DFT results

Q: What does HSE06 on r2SCAN geometries give for a Ga atom (neighbours O at 1.84, 1.85 and 1.87 Å; H at 1.65 Å; nearest metal Zn at 3.17 Å; 1.65 Å from the defect) at an O vacancy holding two H (charge +2; as one H on metal and a hydroxyl; the missing O was bonded to 1 In, 1 Ga and 2 Zn; nearest metals Ga at 1.8 Å, In at 2.1 Å, Zn at 2.4 Å, Zn at 2.5 Å and In at 3.5 Å) in a-InGaZnO<sub>4</sub> (cooling rate 270 K/ps) (remark: such values missed their lab check; a learned potential made the glass; the sign means little, as η is near 1)?
A: The quadrupole coupling C_Q of ⁷¹Ga is 10.7 MHz and the field-gradient asymmetry η is 0.93.